Calculated properties

Task: estimate the HSE06 on r2SCAN geometries result for a Zn atom (bonded to 4 O; 3.13 Å from the defect) at an O vacancy holding one H (charge +1; as H on metal; the missing O was bonded to 1 In and 2 Zn; nearest metals Zn at 1.9 Å, Zn at 2.0 Å, In at 2.3 Å, Zn at 2.8 Å and Zn at 3.1 Å) in amorphous In-Ga-Zn oxide (In:Ga:Zn = 5:1:6) (remark: such values missed their lab check; a learned potential made the glass; includes a lasting rearrangement of the glass).
Answer: ⁶⁷Zn NMR quadrupolar coupling parameter C_Q 28.4 MHz

Task: estimate the LAK on r2SCAN geometries result for a Zn atom (bonded to 4 O; 3.19 Å from the defect) at an O vacancy (charge +2; the missing O was bonded to 1 In, 1 Ga and 2 Zn; nearest metals Ga at 2.1 Å, Zn at 2.4 Å, In at 2.6 Å, Zn at 2.8 Å and In at 3.1 Å) in amorphous In-Ga-Zn oxide (In:Ga:Zn = 2:1:2) (remark: such values missed their lab check; a learned potential made the glass; includes a lasting rearrangement of the glass; the sign means little, as η is near 1).
Answer: ⁶⁷Zn NMR quadrupolar coupling parameter C_Q -21.2 MHz

Task: estimate the LAK on r2SCAN geometries result for a Zn atom (bonded to 5 O; to 4 O without the defect; 2.80 Å from the defect) at an O vacancy (charge +2; the missing O was bonded to 2 In and 2 Zn; nearest metals In at 2.4 Å, In at 2.4 Å, Zn at 2.5 Å, Zn at 2.5 Å and Zn at 2.8 Å) in amorphous In-Zn oxide (In:Zn = 1:2) (remark: such values missed their lab check; a learned potential made the glass; includes a lasting rearrangement of the glass).
Answer: ⁶⁷Zn NMR quadrupolar coupling parameter C_Q -19.6 MHz

Task: estimate the DFT (r2SCAN) result for a Zn atom (neighbours O at 2.04, 2.05, 2.05 and 2.27 Å; H at 1.92 Å; nearest metal In at 3.13 Å; 1.92 Å from the defect) at interstitial H (charge -1; as H on metal; nearest metals Zn at 1.9 Å, In at 1.9 Å, In at 2.1 Å, In at 3.1 Å and In at 3.2 Å) in amorphous In-Ga-Zn oxide (In:Ga:Zn = 3:1:1) (remark: such values missed their lab check; a learned potential made the glass; usually not the lowest form at this charge; includes a lasting rearrangement of the glass).
Answer: ⁶⁷Zn NMR quadrupolar coupling parameter C_Q 19.9 MHz and asymmetry parameter η of the electric field gradient tensor 0.64

Task: estimate the DFT (r2SCAN) result for a Zn atom (bonded to 4 O; 3.21 Å from the defect) at an O vacancy holding one H (charge -1; as H on metal; the missing O was bonded to 1 Ga and 3 Zn; nearest metals Zn at 1.8 Å, Zn at 1.9 Å, Zn at 1.9 Å, Ga at 2.3 Å and Zn at 3.2 Å) in Ga-Zn-O in the amorphous phase (Ga:Zn at. ratio 1:2) (remark: such values missed their lab check; a learned potential made the glass; metals trap two of the electrons, and in HSE06 such forms are almost never as stable as charge +1).
Answer: ⁶⁷Zn NMR quadrupolar coupling parameter C_Q -30.2 MHz and asymmetry parameter η of the electric field gradient tensor 0.80

Q: What does DFT (r2SCAN) give for a Zn atom (bonded to 4 O; to 3 O without the defect; 3.88 Å from the defect) at an O vacancy with one H 2.9 Å away (charge -1; as H on metal; the missing O was bonded to 1 Ga and 2 Zn; the metals nearest to the vacant site are Ga at 1.5 Å, Zn at 1.7 Å, Zn at 1.8 Å, Zn at 2.7 Å and Ga at 3.3 Å) in a-InGaZnO (In:Ga:Zn = 1:3:6) (remark: such values missed their lab check; a learned potential made the glass; metals trap two of the electrons, and in HSE06 such forms are almost never as stable as charge +1)?
A: The ⁶⁷Zn NMR quadrupolar coupling parameter C_Q is 27.5 MHz and the asymmetry parameter η of the electric field gradient tensor is 0.86.

Task: estimate the DFT (r2SCAN) result for a Zn atom (bonded to 4 O; 2.89 Å from the defect) at interstitial H (charge -1; as H on metal; nearest metals Zn at 1.7 Å, Ga at 2.0 Å, In at 2.2 Å, In at 2.3 Å and Zn at 2.9 Å) in amorphous In-Ga-Zn oxide (In:Ga:Zn = 2:3:1) (remark: such values missed their lab check; a learned potential made the glass; usually not the lowest form at this charge).
Answer: ⁶⁷Zn NMR quadrupolar coupling parameter C_Q 22.2 MHz and asymmetry parameter η of the electric field gradient tensor 0.75

Q: What does DFT (r2SCAN) give for a Zn atom (bonded to 4 O; 3.91 Å from the defect) at interstitial H (charge +1; as a hydroxyl; nearest metals Zn at 2.3 Å, Zn at 2.4 Å, Zn at 2.4 Å, Ga at 2.6 Å and Zn at 3.1 Å) in Ga-Zn-O in the amorphous phase (Ga:Zn at. ratio 1:5) (remark: such values missed their lab check; a learned potential made the glass; includes a lasting rearrangement of the glass)?
A: The ⁶⁷Zn NMR quadrupolar coupling parameter C_Q is -36.3 MHz and the asymmetry parameter η of the electric field gradient tensor is 0.53.